Simulation summary

r2SCAN with HSE06 band edges run on orthorhombic Li2MgBr4 (Cmmm), magnesium-site scandium finished: zero-phonon line for hole capture in charge state 0 = 4.09 eV, Franck–Condon shift for hole capture at charge 0 = 0.77 eV, average vibrational quantum for hole capture by a center of charge 0 = 26 meV, lower limit of the Huang-Rhys parameter for hole capture at q = 0 = 29.1, classical hole capture barrier (q = 0) = 3.58 eV, photoluminescence peak energy for radiative recombination of a valence-band hole with the defect in charge state 0 = 3.32 eV
r²SCAN run on Al4B6O15 (R3), (11-20) surface, ending in O over B, from the bulk band edges finished: IP = 8.5 eV
r2SCAN with HSE06 band edges run on tetragonal SrCaO2 (I41/amd), oxygen monovacancy (remark: further charges may be stable) finished: (2+/+) double donor level above the valence band = 2.33 eV, (2+/+) double donor level below the conduction band = 2.69 eV, (+/0) donor level above the valence band = 3.97 eV, (+/0) donor level below the conduction band = 1.05 eV
r2SCAN with HSE06 band edges run on tetragonal ZnGa2S4 (P-42m), sulfur-site fluorine (remark: further charges may be stable) finished: (+/-) transition level above the valence band = 2.26 eV, (+/-) transition level below the conduction band = 0.92 eV